| Crystal | Space group | Case | Theory | Result |
|---|---|---|---|---|
| K2AgYBr6 | P21/c | - | r²SCAN+rVV10 | mean atomic volume 31.1 Å^3/atom |
| GdBi₂O₄Cl | P4/mmm | 155Gd Mössbauer effect | r2SCAN meta-GGA | Gd Mössbauer isomer shift with respect to a source in SmPd₃ 0.53 mm/s; Gd quadrupole coupling constant -3.15 mm/s; EFG tensor eigenvalue Vzz for Gd -7.15 ×10²¹ V/m²; EFG asymmetry parameter η at the Gd site 0.00 |